When Sc2HfCo (Cmcm, No. 63) is calculated with DFT (r2SCAN), the theoretical density is 6.85 g/cm^3. We ran hybrid DFT (HSE06) on LiBiGe3Te5 (R3m, No. 160) and found that its computed band gap Eg is 1.1 eV. When K2Ag2ZrS4 (C222) is calculated with r²SCAN+rVV10, the nearest-neighbour Zr–S distance is 2.43 Å, the nearest-neighbour Ag–S distance is 2.57 Å and the nearest-neighbour K–S distance is 3.40 Å. We ran DFT (r2SCAN) on BaMg2RuGa (P4/mmm, No. 123) and found that its EFG Vzz (Ba) is 0.63 ×10²¹ V/m², its electric field gradient asymmetry η at the barium nucleus is 0.00, its magnitude of CQ(Ba) is 3.58 MHz, its frequency of the uppermost Ba NQR line is 1.79 MHz, its EFG Vzz (Mg) is -3.45 ×10²¹ V/m² and its electric field gradient asymmetry η at the magnesium nucleus is 0.21. We ran DFT (r2SCAN) on MnRh4ZnGa2 (P4/mmm, No. 123) and found that its cell volume per atom is 14 Å3/atom. We ran DFT (r2SCAN) on SrAu3In3 (Pmmn, No. 59) and found that its bare conduction-electron plasma energy Ep is 4.77 eV, its smallest principal value of unscreened ħω_p is 4.26 eV, its energy of the lowest plasmon mode is 10.98 eV, its plasmonic quality factor −ε1/ε2 at 633 nm is 0.92, its total solar absorptance of an opaque surface is 30 % and its visible transmittance T_vis at a film thickness of 10 nm is 29 %. When FrAm(PO4)2 (C2/m, No. 12) is calculated with DFT (r2SCAN), the magnetisation μ0M is 0.21 T. We ran DFT (r2SCAN) on Sr2AuRhO6 (C2/m, No. 12) and found that its first-order pressure coefficient of the electronic gap is -18.3 meV/GPa, its computed band-gap deformation potential dE_g/d ln V is 2.00 eV, its computed volume deformation potential of the minimum direct band gap is 1.49 eV, its normalized volume derivative of the magnetic moment, (V/M)(dM/dV) is 0.38 and its modulus of hydrostatic compression is 109 GPa. When PbPdBr6 (C2/c) is calculated with r²SCAN+rVV10, the b-axis electron effective mass is 1.2 m0, the electron effective mass in a direction tilted 10 degrees from the perpendicular to the ab plane is 1.3 m0 and the electron effective mass at 10° from the a axis is 3.4 m0. When Ni5Ga2Sn (I4/mmm, No. 139) is calculated with DFT (r2SCAN), the N(EF) is 0.47 per eV per atom. We ran DFT (r2SCAN) on GdBi2O4At (P4/mmm) and found that its energy above the ground-state hull is 0.0 meV/atom, its theoretical density is 9.16 g/cm^3 and its formation energy per atom including spin-orbit coupling is -1.874 eV/atom. When Zn2Co3O8 (P-1) is calculated with r²SCAN+U, the formation enthalpy is -1.1 eV/atom. When La2Ir4GeSb3 (P-4m2, No. 115) is calculated with DFT (r2SCAN), the intraband plasma frequency is 3.53 eV, the RMS Fermi velocity is 4.23 ×10⁵ m/s, the ρ·λ is 18.4 ×10⁻¹⁶ Ω m², the minimum unscreened plasma frequency is 2.27 eV, the largest principal value of ωp is 4.02 eV and the ρ0λ along the best axis is 14.5 ×10⁻¹⁶ Ω m². When Ba2AgO2Br (R-3m) is calculated with r²SCAN+rVV10, the in-plane (ab) hole effective mass is 5.0 m0 and the hole effective mass along the c axis is 14 m0. When Fr4CoO3 (P-1, No. 2) is calculated with r²SCAN+U+rVV10, the energy above the ground-state hull is 0.0 meV/atom, the theoretical density is 7.59 g/cm^3 and the formation energy per atom including spin-orbit coupling is -1.250 eV/atom. We ran DFT (r2SCAN) on ScHfSn (P4/nmm, No. 129) and found that its elastic stiffness C11 is 121 GPa, its elastic stiffness C12 is 89.7 GPa, its elastic stiffness C13 is 46.6 GPa, its elastic stiffness C33 is 184 GPa, its elastic stiffness C44 is 40.1 GPa and its elastic stiffness C66 is 59.1 GPa. When Tl2SrCrCl6 (P-1, No. 2) is calculated with r²SCAN+U+rVV10, the NV (300 K) is 2.3e+20 per cm³, the energy separation to the next valence band of the same spin is 0.90 eV and the depth of the opposite-spin valence-band top below the VBM is 2.00 eV. We ran DFT (r2SCAN) on TiAuIn (P6_3/mmc, No. 194) and found that its magnitude of CQ(In) is 306 MHz and its frequency of the uppermost In NQR line is 51.1 MHz. When Ra2HfS4 (I4/mmm) is calculated with r²SCAN + spin-orbit coupling, the magnitude of the valence-band spin splitting is 0.00 meV, the valence-band spin-splitting coefficient α is 0.00 eV Å, the conduction band spin-splitting energy is 0.00 meV and the spin-splitting parameter α of the conduction band is 0.00 eV Å. When TiGeTe (P4/nmm, No. 129) is calculated with r²SCAN+rVV10, the ε1 at 633 nm is 10 and the imaginary part of the dielectric function at 633 nm is 17. When PdAgAuBi (F-43m) is calculated with DFT (r2SCAN), the average Bader charge of Pd is -0.28 e, the average Bader charge of Ag is 0.15 e, the average Bader charge of Au is -0.48 e and the average Bader charge of Bi is 0.61 e. When C10H10CuN6O6 (P-1, No. 2) is calculated with r²SCAN+rVV10, the elastic stiffness C44 is 34.6 GPa, the elastic stiffness C55 is 8.7 GPa, the elastic stiffness C66 is 8.3 GPa, the elastic stiffness C14 is -1.8 GPa, the elastic stiffness C15 is 1.3 GPa and the elastic stiffness C16 is -1.0 GPa. We ran r²SCAN+rVV10 shifted to the HSE06 gap on K3NdSm2Se6 (C2/m, No. 12) and found that its long-wavelength refractive index is 2.29, its high-frequency dielectric constant ε∞ is 5.26, its refractive index at 589 nm is 2.45, its Δn(λ → ∞) is 0.137, its optical birefringence at 589 nm is 0.191 and its Abbe number Vd is 9.9. We ran DFT (r2SCAN) on LuAgPb (P-62m, No. 189) and found that its B0 is 77 GPa.